Calculated properties

Crystal  System  Functional  Remark  Result
bare amorphous Al2O3  surface Al atom (bonded to 3 O; 0.5 Å below the surface's top heavy atom)  r2SCAN ΔSCF on r2SCAN+rVV10 geometries  one small patch, and a learned potential made the glass  core-level Al 2p3/2 binding-energy shift (relative to the substrate's own line) -0.04 eV; initial-state part of the Al 2p3/2 shift (relative to the substrate's own line) -0.52 eV; final-state (screening) part of the Al 2p3/2 shift (relative to the substrate's own line) 0.48 eV
RuAl(110) (clean surface)  surface Al atom (bonded to 6 Ru and 3 Al, and to 2 C and Co of the adsorbate; 0.2 Å below the adsorbate-free surface's top heavy atom) beside intact adsorbed dicobalt hexacarbonyl tert-butylacetylene, coverage 1.00 per nm²  RPBE ΔSCF on r2SCAN+rVV10 geometries  its lab check passed, but had no case like this; at best metastable, as a reacted form is lower  core-level Al 2p3/2 binding-energy shift (relative to the substrate's own line) 0.67 eV